DFT results

With PBEsol+SOC, we obtain for a neutral hydrogen-site vacancy in CoKRb₂H₆ (Fm3̄m) (40-atom host supercell) a net spin moment of the cell of 0.998 μB, a largest spin moment on one atom of 0.633 μB and a largest orbital moment on one atom, in size of 0.008 μB. With r2SCAN, we obtain for CsI₄ (P2₁/c) a volume of 49 Å³ per atom. Calculations on the (1 1 0) surface plane of Au₅Co (P4/mmm) (d_slab = 8.1 Å) with EAM (force field) yield a surface energy of 1.1 J/m². With DD-r²SCANH, we obtain for W2S3Se (R3m) a theoretical band gap of 1.3 eV. Calculations on the neutral hydrogen interstitial in Zn₂PdZr₂ (P4/mbm) (30-atom cell, μi = μi(pure element)) with r²SCAN+SOC (remark: doubtful: it includes the strain energy of another functional's geometry) yield a defect formation energy of -0.6 eV. Calculations on Ga₃ZnCo₄ (P4/mmm) with r2SCAN (remark: without LO-TO splitting) yield a top optical phonon of 278 cm⁻¹. With HSE06+D3(BJ), we obtain for a two-dimensional (2D) nanosheet of CaC₁₂ (P6/mmm) (thickness of 2 layers) (remark: doubtful) a work function of 3.5 eV. Calculations on the (0 1 0) surface plane of AgScF₄ (P2₁/c) (d_slab = 7.8 Å) with HSE06 yield an electron affinity of 3.4 eV. With PBEsol, we obtain for cobalt-site manganese in CoRuSc₂ (P4/mmm) (sublattice concentration 1/8) a density of states within about 0.4 eV of the Fermi level of 0.672 states/eV per atom, a spin polarisation near the Fermi level of -9.46 %, a net spin moment of the cell of 3.744 μB and a largest spin moment on one atom of 3.220 μB. With HSE06+D3(BJ), we obtain for a two-dimensional (2D) nanosheet of ZrHfS₂Se₂ (C2/m) (thickness of 3 layers) an ionization potential of 6.5 eV. Calculations on CdI2-type SiS₂ (P3̄m1) with r²SCAN+rVV10 yield a mean electron mass of 0.38 electron masses. With PBEsol, we obtain for Al₃PdCa₂SrGe₂ (Amm2) a volume of 21 Å³ per atom. Calculations on Lu substituting for Mg in rock-salt MgSe (Fm-3m) (1 in 27) with PET-MAD-S 1.6 (machine-learned potential) yield a substitution energy of -1.7 eV. With r2SCAN, we obtain for the (010) surface of Hg3SeTe2 (Imm2) (20.3 Å film) a mean distance to the nearest neighbour of 2.725 Å, a distance between the film's outermost nuclei of 18.66 Å and a shortest distance between two atoms of 2.615 Å. With PBEsol, we obtain for the (1 0 0) surface plane of NbTa₂Si₂ (P4/mbm) (d_slab = 6.7 Å) a density of states within about 0.2 eV of the Fermi level of 0.933 states/eV per atom. Calculations on a neutral phosphorus-site vacancy (next to 3 Ga and 1 In) in Ga₃In₂P₂Sb₃ (Cm) (30-atom cell, μi = μi(pure element)) with PBEsol+D3(BJ) (remark: doubtful: it includes the strain energy of another functional's geometry) yield a defect formation energy of 2.3 eV. Calculations on LiFeHf2O6 (R3) with r2SCAN yield an elastic constant C44 of 56.71 GPa, a largest spin moment on one atom of 4.069 μB, a Poisson's ratio (Hill average) of 0.299, a longitudinal speed of sound in a polycrystal of 5.593 km/s, a transverse speed of sound in a polycrystal of 2.995 km/s and an elastic Debye temperature of 443.1 K. Calculations on the neutral carbon interstitial in MoHfSi (Pnma) (24-atom cell, μi = μi(pure element)) with PBEsol yield a defect formation energy of 1.3 eV. Calculations on the (110) surface of Ag9Cu (Pmmm) (4.6 Å film) with r2SCAN yield a density of states within about 0.2 eV of the Fermi level of 0.265 states/eV per atom. With AM05, we obtain for cadmium-site bismuth in CdAs₂ (I4₁22) (sublattice concentration 1/8) (remark: doubtful: the moment doesn't fit the electron count, so bands are partly filled on this k-mesh) a net spin moment of the cell of 0.588 μB and a largest spin moment on one atom of 0.201 μB. With MGGAC, we obtain for LaCa₄Sr₂ (P3m1) a density of states within about 0.4 eV of the Fermi level of 1.148 states/eV per atom. With r2SCAN, we obtain for the (1 0 0) surface plane of ULi₃O₄ (I4/mmm) (d_slab = 8.9 Å) (remark: doubtful) a work function of 2.1 eV. With rigid-ion Morse (force field), we obtain for SrCa3Zr4O12 (Pm) a volume of 13 Å³ per atom. Calculations on Ba substituting for Ca in Sr2CaTaO6 (P21/c) (1 in 4) with vdW-DF-cx yield a density of states within about 0.4 eV of the Fermi level of 0.773 states/eV per atom.